Compound; Symmetry; Method; Calculated band gap [eV]
tetragonal NaRbK2OI2; I4mm, No. 107; DD-RSH-CAM; 4.36